Simulation summary

Task: estimate the r²SCAN result for orthorhombic potassium oxide KO2 [Immm, orthorhombic].
Answer: elongation of the Wulff shape 1.1, flatness of the equilibrium crystal shape 1.05, largest {hkl} Wulff area fraction 64 %, ⟨γ⟩_Wulff 0.17 J/m², E_f of a 5 nm nanoparticle -0.920 eV atom⁻¹ and {001} Wulff area fraction 35.5 %

Task: estimate the r²SCAN result for Ir7Sn4B3 [P63/m].
Answer: elongation of the Wulff shape 1.55, flatness of the equilibrium crystal shape 1, largest {hkl} Wulff area fraction 50.1 %, ⟨γ⟩_Wulff 1.55 J/m², E_f of a 5 nm nanoparticle -0.115 eV atom⁻¹ and Wadell sphericity of the Wulff polyhedron 0.93

Q: What does r2SCAN+rVV10 give for monoclinic calcium rhodium antimonide Ca2Rh2Sb [C2/c, monoclinic]?
A: The elongation of the Wulff shape is 1.1, the flatness of the equilibrium crystal shape is 1.009, the largest {hkl} Wulff area fraction is 21 %, the ⟨γ⟩_Wulff is 1.22 J/m², the E_f of a 5 nm nanoparticle is -0.541 eV atom⁻¹ and the Wadell sphericity of the Wulff polyhedron is 0.95.

Q: What does r2SCAN+rVV10 give for Sc2HfN3 [P-3m1]?
A: The elongation of the Wulff shape is 1, the flatness of the equilibrium crystal shape is 1, the largest {hkl} Wulff area fraction is 100 %, the ⟨γ⟩_Wulff is 1.78 J/m², the E_f of a 5 nm nanoparticle is -2.043 eV atom⁻¹ and the Wadell sphericity of the Wulff polyhedron is 0.81.

Task: estimate the r²SCAN result for hexagonal bismuth tantalum oxide Bi2Ta6O19 [P63/mcm, hexagonal].
Answer: elongation of the Wulff shape 1.2, flatness of the equilibrium crystal shape 1, ⟨γ⟩_Wulff 0.973 J/m² and E_f of a 5 nm nanoparticle -2.547 eV atom⁻¹

Task: estimate the r²SCAN result for Sc4GaTe3 [P2/c].
Answer: elongation of the Wulff shape 1.03, flatness of the equilibrium crystal shape 1.039, largest {hkl} Wulff area fraction 55 %, ⟨γ⟩_Wulff 0.57 J/m², E_f of a 5 nm nanoparticle -1.043 eV atom⁻¹ and Wadell sphericity of the Wulff polyhedron 0.84

Task: estimate the r²SCAN result for AuTi5N4 [R-3m].
Answer: elongation of the Wulff shape 1.02, flatness of the equilibrium crystal shape 1, largest {hkl} Wulff area fraction 86.3 %, ⟨γ⟩_Wulff 1.50 J/m², E_f of a 5 nm nanoparticle -1.497 eV atom⁻¹ and Wadell sphericity of the Wulff polyhedron 0.84

Q: What does r²SCAN give for tetragonal scandium hafnium niobium silicide ScHf4NbSi4 [P4/m, tetragonal]?
A: The elongation of the Wulff shape is 1.09, the flatness of the equilibrium crystal shape is 1, the largest {hkl} Wulff area fraction is 19.8 %, the ⟨γ⟩_Wulff is 2.03 J/m², the E_f of a 5 nm nanoparticle is -0.540 eV atom⁻¹ and the Wadell sphericity of the Wulff polyhedron is 0.96.